Fe8CoNi in P3m1 was studied in EAM (force field), where its shear modulus (Hill average) equals 30.97 GPa, its Young's modulus (Hill average) equals 85.27 GPa, its elastic constant C11 equals 163.6 GPa, its elastic constant C12 equals 131.4 GPa, its elastic constant C13 equals 54.96 GPa and its elastic constant C33 equals 227.3 GPa.
Within DFT-HSE06, K3Rb2AuO2Te in P-4m2 is found to have a shear modulus (Hill average) of 10.43 GPa, a Young's modulus (Hill average) of 27.10 GPa, an energy of mixing from K5AuO2Te and Rb5AuO2Te in the P4/mmm structure of 9.211 meV/atom, a Poisson's ratio (Hill average) of 0.300, a longitudinal speed of sound in a polycrystal of 3.124 km/s and a transverse speed of sound in a polycrystal of 1.671 km/s.
Within PET-MAD-S 1.6 (machine-learned potential), Ag6 In1 Sr2 in P-3m1, No. 164 is found to have a shear modulus (Hill average) of 12.40 GPa, a Young's modulus (Hill average) of 34.55 GPa, an elastic constant C11 of 67.83 GPa, an elastic constant C12 of 39.60 GPa, an elastic constant C13 of 50.74 GPa and an elastic constant C33 of 72.86 GPa.
F6 Mn1 Sr1 in R-3m, No. 166 was studied in PET-OMat-S (machine-learned potential), where its shear modulus (Hill average) equals 15.18 GPa, its Young's modulus (Hill average) equals 41.65 GPa, its elastic constant C11 equals 66.84 GPa, its elastic constant C12 equals 49.49 GPa, its elastic constant C13 equals 35.34 GPa and its elastic constant C33 equals 119.7 GPa.
Within MACE-MPA-0 (machine-learned potential), C2 N3 O1 Zr6 in C2/m, No. 12 is found to have a shear modulus (Hill average) of 142.8 GPa, a Young's modulus (Hill average) of 359.2 GPa, a highest zone-centre vibration of the computed cell of 553.8 cm⁻¹, an energy of mixing from Zr6C5O and Zr6N5O in the C2/m structure of -52.57 meV/atom, a Poisson's ratio (Hill average) of 0.258 and a longitudinal speed of sound in a polycrystal of 7.915 km/s.
Within PET-OMat-S (machine-learned potential), Ag1 Ga2 Pt1 Sr1 in P4/nmm, No. 129 is found to have a shear modulus (Hill average) of 15.70 GPa, a Young's modulus (Hill average) of 43.92 GPa, an elastic constant C11 of 110.7 GPa, an elastic constant C12 of 37.74 GPa, an elastic constant C13 of 67.50 GPa and an elastic constant C33 of 86.14 GPa.
Within SevenNet-0 (machine-learned potential), B1 La1 Pt3 in P4mm, No. 99 is found to have a shear modulus (Hill average) of 34.03 GPa, a Young's modulus (Hill average) of 95.24 GPa, an elastic constant C11 of 214.8 GPa, an elastic constant C12 of 137.2 GPa, an elastic constant C13 of 133.5 GPa and an elastic constant C33 of 185.0 GPa.
Ag1 Cu3 Mo2 Pd10 in Amm2, No. 38 was studied in MACE-MPA-0 (machine-learned potential), where its shear modulus (Hill average) equals 67.57 GPa, its Young's modulus (Hill average) equals 178.3 GPa, its highest zone-centre vibration of the computed cell equals 225.6 cm⁻¹, its energy of mixing from MoPd5Ag2 and MoPd5Cu2 in the I4/mmm structure equals 15.84 meV/atom, its Poisson's ratio (Hill average) equals 0.319 and its longitudinal speed of sound in a polycrystal equals 4.843 km/s.
Within PET-OMat-S (machine-learned potential), Cd1 Co3 O4 in Pm-3m, No. 221 (remark: not the ground state) is found to have a shear modulus (Hill average) of 58.05 GPa, a Young's modulus (Hill average) of 154.4 GPa, a highest zone-centre vibration of the computed cell of 525.8 cm⁻¹, an energy of mixing from CdO and CoO in the Fm-3m structure of 112.2 meV/atom, a Poisson's ratio (Hill average) of 0.330 and a longitudinal speed of sound in a polycrystal of 5.867 km/s.
Mo8 Nb3 W1 in Immm, No. 71 was studied in MACE-MPA-0 (machine-learned potential), where its shear modulus (Hill average) equals 110.9 GPa, its Young's modulus (Hill average) equals 296.2 GPa, its Poisson's ratio (Hill average) equals 0.336, its longitudinal speed of sound in a polycrystal equals 6.545 km/s, its transverse speed of sound in a polycrystal equals 3.254 km/s and its elastic Debye temperature equals 429.2 K.
Co5 Fe2 Ni4 Pd1 in C2/m, No. 12 was studied in PET-OMat-S (machine-learned potential), where its shear modulus (Hill average) equals 81.95 GPa, its Young's modulus (Hill average) equals 213.1 GPa, its highest zone-centre vibration of the computed cell equals 261.2 cm⁻¹, its energy of mixing from Fe2Co5Ni5 and Fe2Co5Pd5 in the C2/m structure equals 6.800 meV/atom, its Poisson's ratio (Hill average) equals 0.300 and its longitudinal speed of sound in a polycrystal equals 5.623 km/s.
Within SevenNet-0 (machine-learned potential), Au1 Cu4 Pd5 in Amm2, No. 38 is found to have a shear modulus (Hill average) of 28.93 GPa, a Young's modulus (Hill average) of 81.79 GPa, a highest zone-centre vibration of the computed cell of 193.6 cm⁻¹, a Poisson's ratio (Hill average) of 0.413, a longitudinal speed of sound in a polycrystal of 4.148 km/s and a transverse speed of sound in a polycrystal of 1.595 km/s.
Within PET-OMat-S (machine-learned potential), Ba3 Bi2 S1 Sr1 in Immm, No. 71 is found to have a shear modulus (Hill average) of 14.77 GPa, a Young's modulus (Hill average) of 37.63 GPa, a highest zone-centre vibration of the computed cell of 285.9 cm⁻¹, a Poisson's ratio (Hill average) of 0.274, a longitudinal speed of sound in a polycrystal of 3.027 km/s and a transverse speed of sound in a polycrystal of 1.690 km/s.
Within DFT-r2SCAN, C$_{4}$N$_{2}$H$_{12}$Cl in P2$_{1}$/c, No. 14 is found to have a shear modulus (Hill average) of 6.04 GPa, a Young's modulus (Hill average) of 15.66 GPa, a Poisson's ratio (Hill average) of 0.296, a longitudinal speed of sound in a polycrystal of 4.066 km/s, a transverse speed of sound in a polycrystal of 2.189 km/s and an elastic Debye temperature of 355.5 K.
Within MACE-MPA-0 (machine-learned potential), Ca2 Rh1 Zn3 in P6$_{3}$/mmc, No. 194 is found to have a shear modulus (Hill average) of 27.07 GPa, a Young's modulus (Hill average) of 70.05 GPa, an elastic constant C11 of 81.00 GPa, an elastic constant C12 of 37.80 GPa, an elastic constant C13 of 43.29 GPa and an elastic constant C33 of 104.8 GPa.
Ag1 Ca2 Se4 Y1 in P2/m, No. 10 was studied in DFT-HSE06, where its shear modulus (Hill average) equals 28.68 GPa, its Young's modulus (Hill average) equals 73.61 GPa, its Poisson's ratio (Hill average) equals 0.283, its longitudinal speed of sound in a polycrystal equals 4.404 km/s, its transverse speed of sound in a polycrystal equals 2.422 km/s and its elastic Debye temperature equals 274.3 K.